Calculations on the tetragonal (P42/nmc) phase of HfO₂ doped with Gd on 12.5% of cation sites, with 3.12% of the O sites vacant for charge compensation (clamped to the polar phase's (111) plane at +2% biaxial strain, in its own lowest orientation, one quasi-random Hf28Gd4O62 cell) with LDA (remark: the same calculation in r2SCAN+rVV10 missed its lab check; the tetragonal cell is distorted, and is tetragonal only on average) yield an energy relative to the polar Pca21 film of -26.3 meV per formula unit. With ωB97M-V/SMD//B3LYP-D4, we obtain for the aqueous cleavage of the Si-Si bond of Si(OH)₂-Si on an edge of a ten-atom silicon cage capped with H, as on a (100) face (a cluster model of silicon), by OH⁻ with N(CH₃)₄⁺ (3 further explicit waters, etchant at 1 mol/L, its parts already together, associative path) (remark: this method missed its lab check; the change with temperature is unreliable) a Gibbs energy barrier at 80 °C (largest rise from the reactants or any minimum reached first) of 57.1 kJ/mol and a log10 of the Eyring rate per bond in s⁻¹ (80 °C, 1 mol/L of preassociated etchant) of 4.4. Calculations on the reaction Al(PMe3)2* + 3 F* → Al vacancy + AlF3(PMe3)2(g) at a top Al atom (originally bonded to 5 F) on α-AlF3(11-20) (1.39 nm² cell) with r2SCAN+rVV10 (remark: not checked against measurements; a state may be metastable) yield a desorption energy of the etch product of 3.96 eV. With r²SCAN, we obtain for a Zn atom (bonded to 4 O; 3.35 Å from the defect) at an O vacancy (charge +2; the missing O was bonded to 2 Ga and 1 Zn; nearest metals Ga at 2.1 Å, Zn at 2.1 Å, Ga at 2.5 Å, Zn at 2.8 Å and Ga at 3.1 Å) in amorphous Ga-Zn oxide (Ga:Zn = 2:1) (remark: not checked against measurements; a learned potential made the glass; includes a lasting rearrangement of the glass; without the cell's charged background, about 0.2 eV higher per unit of positive charge; with the core hole its sign may differ) an initial-state Zn 1s binding-energy shift (relative to its element's mean in the defect-free film) of 0.11 eV and an initial-state Zn 1s binding-energy shift (relative to the same atom without the defect) of 0.04 eV. With r2SCAN+rVV10, we obtain for initially bare Ir(100), after adsorbing 10.2 S per nm² (1.18 nm² cell) a mean Bader charge (added S bonded to 4 Ir) of -0.21 e and a mean S-Ir bond length (added S bonded to 4 Ir) of 2.369 Å. With r2SCAN+rVV10, we obtain for a regular Si-O bond in the interfacial region of orthorhombic Hf₀.₅Zr₀.₅O₂(100) on amorphous SiO₂ (0.6 Å into the amorphous SiO2 from interface 1, total charge 0, reaction: among the atoms of Si-O + NH3, a step that breaks Hf-O, Hf-O and N-H and forms Hf-O and O-H) (remark: one path at one site in one model; not checked against measurements) an energy of the initial state relative to the neutral site alone and NH3 in the gas of -1.82 eV and an energy of the final state relative to the neutral site alone and NH3 in the gas of 0.67 eV. Calculations on an O atom (bonded to 1 In and 2 Ga; 3.23 Å from the defect) at an O vacancy (charge +2; the missing O was bonded to 2 In and 1 Ga; nearest metals In at 2.2 Å, Ga at 2.8 Å, In at 3.0 Å, Zn at 3.2 Å and Ga at 3.3 Å) in amorphous In-Ga-Zn oxide (In:Ga:Zn = 1:3:2) with LAK on r2SCAN geometries (remark: such values missed their lab check; a learned potential made the glass) yield a quadrupole coupling C_Q of ¹⁷O of 4.97 MHz. With r²SCAN, we obtain for a Ca–La defect pair (Ca_Al–La_Al) in α-aluminum(III) oxide (charge -1, atom: O with 2 Al at 1.78 to 1.89 Å, 1 La at 2.12 Å and 1 Ca at 2.24 Å, 2.1 Å from the defect) a Bader charge of O (ground state) of -1.52 e and a change in the Bader charge of O (from the perfect crystal) of 0.15 e.